Computed values

formula  case  method  remark  result
transition state in the aqueous cleavage of the Si-Si bond of SiH2(SiH3)-SiH3 (a cluster model of silicon) by HF  no further explicit waters, etchant at 1 mol/L, direct path with no adduct; at this point: Si-F forms, Si-Si breaks and H transfer  ωB97M-V/SMD//B3LYP-D4  -  Si-Si Wiberg bond order (bond to the leaving group) 0.41; IAO charge on the central Si atom 0.52 e; IAO charge q(Si) of the leaving atom 0.62 e; Wiberg bond order (WBO) of the forming silicon–fluorine bond 0.10
the transition state in the aqueous cleavage of the Si-Si bond of SiH2(SiH3)-SiH3 (a cluster model of silicon) by water (helped by H3PO4)  3 further explicit waters, etchant at 1 mol/L, direct path with no adduct; at this point: Si-O forms, Si-Si breaks and 3 H transfers  ωB97M-V/SMD//B3LYP-D4  -  Si-Si Wiberg bond order (bond to the leaving group) 0.39; IAO charge on the central Si atom 0.67 e; IAO charge q(Si) of the leaving atom -0.12 e; Wiberg bond order (WBO) of the forming silicon–oxygen bond 0.53
second transition state in the aqueous cleavage of the Si-Si bond of Si(SiH3)(OH)2-SiH3 (a cluster model of silicon) by water (helped by ethylenediamine)  3 further explicit waters, etchant at 1 mol/L, associative path; at this point: Si-Si breaks  ωB97M-V/SMD//B3LYP-D4  -  Si-Si Wiberg bond order (bond to the leaving group) 0.38; IAO charge on the central Si atom 1.39 e; IAO charge q(Si) of the leaving atom -0.14 e
first transition state in the aqueous cleavage of the Si-Si bond of Si(SiH3)(PH2)(OH)-SiH3 (a cluster model of silicon with phosphorus) by F⁻  3 further explicit waters, etchant at 1 mol/L, associative path; at this point: Si-F forms  ωB97M-V/SMD//B3LYP-D4  -  Si-Si Wiberg bond order (bond to the leaving group) 0.93; IAO charge on the central Si atom 0.77 e; IAO charge q(Si) of the leaving atom 0.34 e; Wiberg bond order (WBO) of the forming silicon–fluorine bond 0.18
the first transition state in the aqueous cleavage of the Si-Si bond of Si(OH)3-SiH3 (a cluster model of silicon) by H3PO4  3 further explicit waters, etchant at 1 mol/L, associative path; at this point: Si-O forms  ωB97M-V/SMD//B3LYP-D4  the vibrations don't confirm a saddle  Si-Si Wiberg bond order (bond to the leaving group) 0.89; IAO charge on the central Si atom 1.52 e; IAO charge q(Si) of the leaving atom 0.30 e; Wiberg bond order (WBO) of the forming silicon–oxygen bond 0.31
first intermediate in the aqueous cleavage of the Si-Si bond of SiH2(OH)-Si(SiH3)2GeH3 (a cluster model of SiGe) by HF2⁻  3 further explicit waters, etchant at 1 mol/L, associative path; at this point: adduct  ωB97M-V/SMD//B3LYP-D4  -  Si-Si Wiberg bond order (bond to the leaving group) 0.93; IAO charge on the central Si atom 0.88 e; IAO charge q(Si) of the leaving atom -0.19 e
the first intermediate in the aqueous cleavage of the Si-Si bond of Si(SiH3)2(OH)-SiH3 (a cluster model of silicon) by H2F3⁻  3 further explicit waters, etchant at 1 mol/L, associative path; at this point: adduct  ωB97M-V/SMD//B3LYP-D4  -  Si-Si Wiberg bond order (bond to the leaving group) 0.95; IAO charge on the central Si atom 0.58 e; IAO charge q(Si) of the leaving atom 0.36 e; Wiberg bond index of the newly formed Si–F bond 0.36
first transition state in the aqueous cleavage of the Si-Si bond of Si(SiH3)(OH)2-SiH3 (a cluster model of silicon) by HF  3 further explicit waters, etchant at 1 mol/L, associative path; at this point: Si-F forms and 2 H transfers  ωB97M-V/SMD//B3LYP-D4  -  Si-Si Wiberg bond order (bond to the leaving group) 0.93; IAO charge on the central Si atom 1.09 e; IAO charge q(Si) of the leaving atom 0.33 e; Wiberg bond order (WBO) of the forming silicon–fluorine bond 0.20
third transition state in the aqueous oxidation of the Si-Si bond of Si(OH)3-SiH3 (a cluster model of silicon) by H2O2  3 further explicit waters, etchant at 1 mol/L, multistep oxidation; at this point: Si-O forms, Si-Si breaks, O-O breaks and 2 H transfers  ωB97M-V/SMD//B3LYP-D4  -  Si-Si Wiberg bond order (bond to the leaving group) 0.66; IAO charge on the central Si atom 1.61 e; IAO charge q(Si) of the leaving atom 0.33 e
the first transition state in the aqueous cleavage of the Si-Si bond of Si(OH)3-SiH3 (a cluster model of silicon) by HF2⁻  2 further explicit waters, etchant at 1 mol/L, associative path; at this point: Si-F forms  ωB97M-V/SMD//B3LYP-D4  -  Si-Si Wiberg bond order (bond to the leaving group) 0.89; IAO charge on the central Si atom 1.54 e; IAO charge q(Si) of the leaving atom 0.30 e; Wiberg bond order (WBO) of the forming silicon–fluorine bond 0.20
transition state in the aqueous oxidation of the Si-Si bond of Si(OH)3-SiH3 (a cluster model of silicon) by Cl2  3 further explicit waters, etchant at 1 mol/L, one-step oxidation; at this point: 2 Si-Cl bonds form, Si-Si breaks and Cl-Cl breaks  ωB97M-V/SMD//B3LYP-D4  -  Si-Si Wiberg bond order (bond to the leaving group) 0.64; IAO charge on the central Si atom 1.62 e; IAO charge q(Si) of the leaving atom 0.29 e; Wiberg bond order (WBO) of the forming silicon–chlorine bond 0.12
first intermediate in the aqueous cleavage of the Si-Si bond of SiH2(OH)-Si(SiH3)3 (a cluster model of silicon) by HF  3 further explicit waters, etchant at 1 mol/L, associative path; at this point: adduct  ωB97M-V/SMD//B3LYP-D4  -  Si-Si Wiberg bond order (bond to the leaving group) 0.89; IAO charge on the central Si atom 1.01 e; IAO charge q(Si) of the leaving atom -0.24 e; Wiberg bond index of the newly formed Si–F bond 0.36
second transition state in the aqueous cleavage of the Si-Si bond of Si(SiH3)2(OH)-SiH3 (a cluster model of silicon) by HF  4 further explicit waters, etchant at 1 mol/L, associative path; at this point: Si-Si breaks  ωB97M-V/SMD//B3LYP-D4  -  Si-Si Wiberg bond order (bond to the leaving group) 0.15; IAO charge on the central Si atom 1.07 e; IAO charge q(Si) of the leaving atom -0.24 e
intermediate in the aqueous oxidation of the Si-Si bond of SiH(OH)-SiH2 in the ring SiH(OH)(SiH2)4 (a cluster model of amorphous silicon) by peracetic acid  3 further explicit waters, etchant at 1 mol/L, multistep oxidation; at this point: adduct  ωB97M-V/SMD//B3LYP-D4  -  Si-Si Wiberg bond order (bond to the leaving group) 0.93; IAO charge on the central Si atom 0.78 e; IAO charge q(Si) of the leaving atom 0.16 e
intermediate in the aqueous cleavage of the Si-Si bond of Si(SiH3)3-SiH3 (a cluster model of silicon) by OH⁻  3 further explicit waters, etchant at 1 mol/L, direct path with no adduct; at this point: with the bond broken and a new group on the center  ωB97M-V/SMD//B3LYP-D4  -  Si-Si Wiberg bond order (bond to the leaving group) 0.37; IAO charge on the central Si atom 0.39 e; IAO charge q(Si) of the leaving atom -0.08 e; Wiberg bond index of the newly formed Si–O bond 0.53
the first transition state in the aqueous oxidation of the Si-Si bond of Si(OH)3-SiH3 (a cluster model of silicon) by H2O2  2 further explicit waters, etchant at 1 mol/L, multistep oxidation; at this point: Si-O forms and 2 H transfers  ωB97M-V/SMD//B3LYP-D4  -  Si-Si Wiberg bond order (bond to the leaving group) 0.83; IAO charge on the central Si atom 1.52 e; IAO charge q(Si) of the leaving atom 0.26 e; Wiberg bond order (WBO) of the forming silicon–oxygen bond 0.46
the first transition state in the aqueous cleavage of the Si-Si bond of Si(OH)-Si across the dimer of a nine-atom cage cut from Si(100) and capped with H (a cluster model of silicon) by HF2⁻  3 further explicit waters, etchant at 1 mol/L, associative path; at this point: Si-F forms and 2 H transfers  ωB97M-V/SMD//B3LYP-D4  -  Si-Si Wiberg bond order (bond to the leaving group) 0.91; IAO charge on the central Si atom 0.69 e; IAO charge q(Si) of the leaving atom 0.01 e; Wiberg bond order (WBO) of the forming silicon–fluorine bond 0.18
the second transition state in the aqueous cleavage of the Si-Si bond of Si(SiH3)F2-SiH3 (a cluster model of silicon) by OH⁻ with N(CH3)4⁺  3 further explicit waters, etchant at 1 mol/L, its parts already together, associative path; at this point: Si-Si breaks and H transfer  ωB97M-V/SMD//B3LYP-D4  -  Si-Si Wiberg bond order (bond to the leaving group) 0.12; IAO charge on the central Si atom 1.58 e; IAO charge q(Si) of the leaving atom -0.28 e
first transition state in the aqueous cleavage of the Si-Si bond of Si(SiH3)F2-SiH3 (a cluster model of silicon) by water (helped by ethylenediamine)  3 further explicit waters, etchant at 1 mol/L, associative path; at this point: Si-O forms and H transfer  ωB97M-V/SMD//B3LYP-D4  -  Si-Si Wiberg bond order (bond to the leaving group) 0.92; IAO charge on the central Si atom 1.18 e; IAO charge q(Si) of the leaving atom 0.30 e; Wiberg bond order (WBO) of the forming silicon–oxygen bond 0.42
first transition state in the aqueous oxidation of the Si-Si bond of Si(OSiH3)2(SiH3)-SiH3 (a cluster model of silicon under its native oxide) by peracetic acid  3 further explicit waters, etchant at 1 mol/L, multistep oxidation; at this point: Si-O forms and 3 H transfers  ωB97M-V/SMD//B3LYP-D4  -  Si-Si Wiberg bond order (bond to the leaving group) 0.91; IAO charge on the central Si atom 1.05 e; IAO charge q(Si) of the leaving atom 0.32 e; Wiberg bond order (WBO) of the forming silicon–oxygen bond 0.33
second transition state in the aqueous oxidation of the Si-Si bond of Si(OH)F-Si on an edge of a ten-atom cage cut from silicon and capped with H, as on a (100) face (a cluster model of silicon) by H2O2  3 further explicit waters, etchant at 1 mol/L, multistep oxidation; at this point: Si-O forms, Si-Si breaks, O-O breaks and H transfer  ωB97M-V/SMD//B3LYP-D4  -  Si-Si Wiberg bond order (bond to the leaving group) 0.68; IAO charge on the central Si atom 1.26 e; IAO charge q(Si) of the leaving atom -0.05 e
intermediate in the aqueous cleavage of the Si-Si bond of Si(OH)3-SiH3 (a cluster model of silicon) by HF2⁻  3 further explicit waters, etchant at 1 mol/L, associative path; at this point: adduct  ωB97M-V/SMD//B3LYP-D4  -  Si-Si Wiberg bond order (bond to the leaving group) 0.87; IAO charge on the central Si atom 1.56 e; IAO charge q(Si) of the leaving atom 0.27 e; Wiberg bond index of the newly formed Si–F bond 0.43
first intermediate in the aqueous cleavage of the Si-Si bond of SiH(OH)-SiH2 in the ring SiH(OH)(SiH2)3 (a cluster model of amorphous silicon) by HF  3 further explicit waters, etchant at 1 mol/L, associative path; at this point: adduct  ωB97M-V/SMD//B3LYP-D4  -  Si-Si Wiberg bond order (bond to the leaving group) 0.74; IAO charge on the central Si atom 0.94 e; IAO charge q(Si) of the leaving atom -0.01 e; Wiberg bond index of the newly formed Si–F bond 0.39
the first transition state in the aqueous cleavage of the Si-Si bond of Si(OH)-Si across the dimer of a nine-atom cage cut from Si(100) and capped with H (a cluster model of silicon) by OH⁻  3 further explicit waters, etchant at 1 mol/L, direct path with no adduct; at this point: Si-O forms and Si-Si breaks  ωB97M-V/SMD//B3LYP-D4  -  Si-Si Wiberg bond order (bond to the leaving group) 0.88; IAO charge on the central Si atom 0.63 e; IAO charge q(Si) of the leaving atom -0.03 e; Wiberg bond order (WBO) of the forming silicon–oxygen bond 0.10